| Compound | Case | Functional | Remark | Result |
|---|---|---|---|---|
| Hf$_{0.5}$Zr$_{0.5}$O$_{2}$/SiO$_{2}$ bilayer on (001) silicon | Si dangling bond (backed by three Si) (charge 0; spin moment 1 μB; 0.6 Å into the Si from the Si/SiO2 interface at the channel's upper face; nearest its centre are Si at 0.0 Å, Si at 2.3 Å and Si at 2.4 Å) in a stack | PBEsol on HSE06 geometries | atoms' shifts narrowly missed their lab check; one small model of the interface | defect-induced initial-state Si 2p core-level shift for one atom 0.0 Å from the defect center 0.19 eV; defect-induced initial-state Si 2p core-level shift for one atom 2.3 Å from the defect center 0.04 eV; mean initial-state Si 2p core-level shift (CLS) in binding energy due to the defect for 2 atoms at 2.4 Å from its centre 0.04 eV; defect-induced initial-state Si 2p core-level shift for one atom 3.4 Å from the defect center 0.05 eV; defect-induced initial-state O 1s core-level shift for one atom 3.5 Å from the defect center 0.00 eV; defect-induced initial-state Si 2p core-level shift for one atom 3.5 Å from the defect center 0.03 eV |
| SiO$_{2}$/Si$_{0.75}$Ge$_{0.25}$(001) stack (unstrained substrate) | Ge dangling bond (backed by two Si and one Ge) (charge +1; 1.8 Å into the Si0.75Ge0.25 from the interface; nearest its centre are Ge at 0.0 Å, Si at 2.3 Å and Ge at 2.4 Å) in a stack | PBEsol on HSE06 geometries | atoms' shifts narrowly missed their lab check; one small model of the interface; the alloy is an ordered stand-in | defect-induced initial-state Si 2p core-level shift for one atom 3.2 Å from the defect center 0.57 eV; defect-induced initial-state O 1s core-level shift for one atom 3.2 Å from the defect center 0.39 eV; defect-induced initial-state Si 2p core-level shift for one atom 3.6 Å from the defect center 0.36 eV; defect-induced initial-state O 1s core-level shift for one atom 3.7 Å from the defect center 0.24 eV; defect-induced initial-state Si 2p core-level shift for one atom 3.7 Å from the defect center 0.32 eV; defect-induced initial-state Ge 2p core-level shift for one atom 3.8 Å from the defect center 0.35 eV |
| monoclinic HfO2(001) on amorphous SiO2 | interstitial H (charge -1; 1.5 Å into the amorphous SiO2 from the interface; nearest its centre are H at 0.0 Å, Si at 1.5 Å and O at 2.3 Å) in a stack | PBEsol on HSE06 geometries | atoms' shifts narrowly missed their lab check; one small model of the interface; atoms move off their sites | defect-induced initial-state Si 2p core-level shift for one atom 1.5 Å from the defect center -0.95 eV; defect-induced initial-state O 1s core-level shift for one atom 2.3 Å from the defect center -0.23 eV; defect-induced initial-state O 1s core-level shift for one atom 2.4 Å from the defect center -0.41 eV; defect-induced chemical shift of the oxygen 1s binding energy (initial state, one atom, lower-valued of 2 environments at 2.5 Å from the defect centre) -0.38 eV; defect-induced O 1s core-level binding energy shift (initial-state approximation, single atom at 2.5 Å from the defect centre, higher-valued of 2 groups there) -0.26 eV; defect-induced initial-state O 1s core-level shift for one atom 2.6 Å from the defect center -0.24 eV |
| SiO$_{2}$/Si(110) | interstitial H (charge -1; 8.4 Å into the Si from the interface; nearest its centre are H at 0.0 Å, Si at 1.7 Å and Si at 2.4 Å) in a stack | PBEsol on HSE06 geometries | atoms' shifts narrowly missed their lab check; one small model of the interface | defect-induced initial-state Si 2p core-level shift for one atom 1.7 Å from the defect center -0.45 eV; defect-induced initial-state Si 2p core-level shift for one atom 2.4 Å from the defect center -0.33 eV; mean initial-state Si 2p core-level shift (CLS) in binding energy due to the defect for 2 atoms at 2.5 Å from its centre -0.32 eV; mean initial-state Si 2p core-level shift (CLS) in binding energy due to the defect for 3 atoms at 2.6 Å from its centre -0.44 eV; defect-induced initial-state Si 2p core-level shift for one atom 2.8 Å from the defect center -0.26 eV; mean initial-state Si 2p core-level shift (CLS) in binding energy due to the defect for 2 atoms at 2.9 Å from its centre -0.27 eV |
| Si$_{3}$N$_{4}$/Si(001) | interstitial H (charge -1; 0.8 Å into the Si from the interface; nearest its centre are H at 0.0 Å, Si at 1.5 Å and N at 2.5 Å) in a stack | PBEsol on HSE06 geometries | atoms' shifts narrowly missed their lab check; one small model of the interface | defect-induced initial-state Si 2p core-level shift for one atom 1.5 Å from the defect center -1.16 eV; defect-induced chemical shift of the nitrogen 1s binding energy (initial state, one atom, lower-valued of 2 environments at 2.5 Å from the defect centre) -2.04 eV; defect-induced N 1s core-level binding energy shift (initial-state approximation, single atom at 2.5 Å from the defect centre, higher-valued of 2 groups there) -0.71 eV; mean initial-state Si 2p core-level shift (CLS) in binding energy due to the defect for 2 atoms at 2.6 Å from its centre -0.23 eV; defect-induced initial-state N 1s core-level shift for one atom 2.6 Å from the defect center 0.15 eV; defect-induced initial-state Si 2p core-level shift for one atom 2.7 Å from the defect center -0.81 eV |
| SiO$_{2}$/4H-SiC (polar faces, model 4) | regular C-C bond with added F (charge +1; 0.2 Å into the 4H-SiC from the interface at the Si face (0001) of 4H-SiC; nearest its centre are C at 1.0 Å, C at 1.6 Å and C at 1.9 Å) in a stack | PBEsol on HSE06 geometries | atoms' shifts narrowly missed their lab check; one small model of the interface; the passivant doesn't stay bonded at the defect; a bond of the stack has broken; the named bond stays whole, and another breaks | defect-induced initial-state Si 2p core-level shift for one atom 4.4 Å from the defect center 0.17 eV |
| SiO2 on Si3N4 | N dangling bond (backed by two Si) with added H (charge +1; spin moment 1 μB; 6.4 Å into the amorphous Si3N4 from the interface; nearest its centre are H at 0.5 Å, N at 0.5 Å and Si at 2.0 Å) in a stack | PBEsol on HSE06 geometries | atoms' shifts narrowly missed their lab check; one small model of the interface | defect-induced chemical shift of the silicon 2p binding energy (initial state, one atom, lower-valued of 2 environments at 3.0 Å from the defect centre) 0.47 eV; defect-induced Si 2p core-level binding energy shift (initial-state approximation, single atom at 3.0 Å from the defect centre, higher-valued of 2 groups there) 0.64 eV; defect-induced initial-state N 1s core-level shift for one atom 3.0 Å from the defect center 0.56 eV; defect-induced chemical shift of the nitrogen 1s binding energy (initial state, one atom, lower-valued of 2 environments at 3.2 Å from the defect centre) 0.40 eV; average initial-state N 1s BE shift due to the defect for the 3 atoms in the higher-valued of 2 groups 3.2 Å from its center 0.55 eV; defect-induced initial-state N 1s core-level shift for one atom 3.3 Å from the defect center 0.40 eV |
| HfO$_{2}$/SiO$_{2}$ bilayer on (001) silicon | Si dangling bond (backed by two Si and one O) (charge 0; spin moment 1 μB; 0.6 Å into the Si from the Si/SiO2 interface at the channel's upper face; nearest its centre are Si at 0.0 Å, O at 1.7 Å and Si at 2.3 Å) in a stack | PBEsol on HSE06 geometries | atoms' shifts narrowly missed their lab check; one small model of the interface | defect-induced initial-state Si 2p core-level shift for one atom 4.0 Å from the defect center 0.01 eV |
| HfO2/SiO2 on Si0.75Ge0.25(001) strained to Si | Si dangling bond (backed by two Ge and one O) with added OH (charge 0; 0.4 Å into the amorphous SiO2 from the Si0.75Ge0.25/SiO2 interface at the channel's lower face; nearest its centre are O at 0.5 Å, H at 1.0 Å and Si at 1.3 Å) in a stack | PBEsol on HSE06 geometries | atoms' shifts narrowly missed their lab check; one small model of the interface; the alloy is an ordered stand-in | defect-induced initial-state Si 2p core-level shift for one atom 1.3 Å from the defect center 0.30 eV; defect-induced initial-state O 1s core-level shift for one atom 2.5 Å from the defect center 0.04 eV; defect-induced initial-state Ge 2p core-level shift for one atom 3.0 Å from the defect center -0.05 eV; defect-induced initial-state O 1s core-level shift for one atom 3.0 Å from the defect center 0.30 eV; defect-induced initial-state Ge 2p core-level shift for one atom 3.1 Å from the defect center -0.04 eV; defect-induced initial-state O 1s core-level shift for one atom 3.5 Å from the defect center 0.02 eV |